Calculated properties

Calculations on Au3Pt3Mg2 (space group Pmmm, #47) with r2SCAN yield a spectral reflectance R(λ) at 450 nm of 61 %, a spectral reflectance R(λ) at 550 nm of 64 %, a spectral reflectance R(λ) at 633 nm of 61 % and a spectral reflectance R(λ) at 650 nm of 62 %.
Calculations on Au6RhMg5 (space group Immm, #71) with r2SCAN yield a spectral reflectance R(λ) at 450 nm of 71 %, a spectral reflectance R(λ) at 550 nm of 70 %, a spectral reflectance R(λ) at 633 nm of 70 % and a spectral reflectance R(λ) at 650 nm of 71 %.
Calculations on Ag2Au4Zn3 (space group C2/m) with r2SCAN yield a spectral reflectance R(λ) at 450 nm of 63 %, a spectral reflectance R(λ) at 550 nm of 74 %, a spectral reflectance R(λ) at 633 nm of 83 % and a spectral reflectance R(λ) at 650 nm of 84 %.
Calculations on SnAuBa (space group Imm2, #44) with r2SCAN yield a spectral reflectance R(λ) at 450 nm of 51 %, a spectral reflectance R(λ) at 550 nm of 52 %, a spectral reflectance R(λ) at 633 nm of 50 % and a spectral reflectance R(λ) at 650 nm of 49 %.
Calculations on CrMo4V4 (space group I4/mmm, #139) with r2SCAN yield a spectral reflectance R(λ) at 450 nm of 57 %, a spectral reflectance R(λ) at 550 nm of 59 %, a spectral reflectance R(λ) at 633 nm of 60 % and a spectral reflectance R(λ) at 650 nm of 61 %.
With r2SCAN, we obtain for Ga2Ni2ScY (space group P-3m1, #164) a spectral reflectance R(λ) at 450 nm of 42 %, a spectral reflectance R(λ) at 550 nm of 49 %, a spectral reflectance R(λ) at 633 nm of 59 % and a spectral reflectance R(λ) at 650 nm of 60 %.
With r2SCAN, we obtain for IrFe3Hf2 (space group R-3m, #166) a spectral reflectance R(λ) at 450 nm of 54 %, a spectral reflectance R(λ) at 550 nm of 57 %, a spectral reflectance R(λ) at 633 nm of 62 % and a spectral reflectance R(λ) at 650 nm of 62 %.
With r2SCAN, we obtain for Ga2Ir4FeMn (space group P4/mmm, #123) a spectral reflectance R(λ) at 450 nm of 50 %, a spectral reflectance R(λ) at 550 nm of 52 %, a spectral reflectance R(λ) at 633 nm of 51 % and a spectral reflectance R(λ) at 650 nm of 51 %.
Calculations on PtRh5Mg2B2 (space group P4/mbm, #127) with r2SCAN yield a spectral reflectance R(λ) at 450 nm of 55 %, a spectral reflectance R(λ) at 550 nm of 59 %, a spectral reflectance R(λ) at 633 nm of 60 % and a spectral reflectance R(λ) at 650 nm of 60 %.
Calculations on W3Nb2B2 (space group C2/m, #12) with r2SCAN yield a spectral reflectance R(λ) at 450 nm of 52 %, a spectral reflectance R(λ) at 550 nm of 54 %, a spectral reflectance R(λ) at 633 nm of 57 % and a spectral reflectance R(λ) at 650 nm of 58 %.
Calculations on Pt2MgLi2Si2 (space group R-3m, #166) with r2SCAN yield a spectral reflectance R(λ) at 450 nm of 52 %, a spectral reflectance R(λ) at 550 nm of 58 %, a spectral reflectance R(λ) at 633 nm of 65 % and a spectral reflectance R(λ) at 650 nm of 66 %.
With r2SCAN, we obtain for MnAuZn2 (space group Fm-3m) a spectral reflectance R(λ) at 450 nm of 37 %, a spectral reflectance R(λ) at 550 nm of 39 %, a spectral reflectance R(λ) at 633 nm of 65 % and a spectral reflectance R(λ) at 650 nm of 67 %.
With r2SCAN, we obtain for Al4AuPt3Ca2 (space group P-4m2, #115) a spectral reflectance R(λ) at 450 nm of 65 %, a spectral reflectance R(λ) at 550 nm of 69 %, a spectral reflectance R(λ) at 633 nm of 72 % and a spectral reflectance R(λ) at 650 nm of 72 %.
Calculations on RhMnTi4 (space group P4/mmm, #123) with r2SCAN yield a spectral reflectance R(λ) at 450 nm of 52 %, a spectral reflectance R(λ) at 550 nm of 57 %, a spectral reflectance R(λ) at 633 nm of 59 % and a spectral reflectance R(λ) at 650 nm of 59 %.
Calculations on Ti5Si2Bi (space group I4/mcm, #140) with r2SCAN yield a spectral reflectance R(λ) at 450 nm of 43 %, a spectral reflectance R(λ) at 550 nm of 48 %, a spectral reflectance R(λ) at 633 nm of 48 % and a spectral reflectance R(λ) at 650 nm of 48 %.
Calculations on V12Rh3Si (space group Pmmm) with r2SCAN yield a spectral reflectance R(λ) at 450 nm of 62 %, a spectral reflectance R(λ) at 550 nm of 68 %, a spectral reflectance R(λ) at 633 nm of 68 % and a spectral reflectance R(λ) at 650 nm of 68 %.
Calculations on RuMnTaTi (space group F-43m, #216) with r2SCAN yield a spectral reflectance R(λ) at 450 nm of 63 %, a spectral reflectance R(λ) at 550 nm of 62 %, a spectral reflectance R(λ) at 633 nm of 60 % and a spectral reflectance R(λ) at 650 nm of 59 %.
Calculations on half-Heusler BiIrHf with r2SCAN yield a spectral reflectance R(λ) at 450 nm of 46 %, a spectral reflectance R(λ) at 550 nm of 43 %, a spectral reflectance R(λ) at 633 nm of 43 % and a spectral reflectance R(λ) at 650 nm of 43 %.
With r2SCAN, we obtain for Hf3ZrMn2 (space group P4/mmm) a spectral reflectance R(λ) at 450 nm of 52 %, a spectral reflectance R(λ) at 550 nm of 55 %, a spectral reflectance R(λ) at 633 nm of 59 % and a spectral reflectance R(λ) at 650 nm of 60 %.
With r2SCAN, we obtain for V10Si6B (space group P-31m, #162) a spectral reflectance R(λ) at 450 nm of 50 %, a spectral reflectance R(λ) at 550 nm of 52 %, a spectral reflectance R(λ) at 633 nm of 53 % and a spectral reflectance R(λ) at 650 nm of 53 %.
With r2SCAN, we obtain for W7Ti (space group R-3m, #166) a spectral reflectance R(λ) at 450 nm of 52 %, a spectral reflectance R(λ) at 550 nm of 55 %, a spectral reflectance R(λ) at 633 nm of 59 % and a spectral reflectance R(λ) at 650 nm of 60 %.
Calculations on La6CSe5 (space group C2/m, #12) with r²SCAN+rVV10 yield a spectral reflectance R(λ) at 450 nm of 17 %, a spectral reflectance R(λ) at 550 nm of 15 %, a spectral reflectance R(λ) at 633 nm of 17 % and a spectral reflectance R(λ) at 650 nm of 16 %.
Calculations on Ni3CoSi2 (space group Ibam, #72) with r2SCAN yield a spectral reflectance R(λ) at 450 nm of 51 %, a spectral reflectance R(λ) at 550 nm of 54 %, a spectral reflectance R(λ) at 633 nm of 56 % and a spectral reflectance R(λ) at 650 nm of 56 %.
Calculations on Zr2RhAs (space group P21/m) with r2SCAN yield a spectral reflectance R(λ) at 450 nm of 46 %, a spectral reflectance R(λ) at 550 nm of 46 %, a spectral reflectance R(λ) at 633 nm of 47 % and a spectral reflectance R(λ) at 650 nm of 48 %.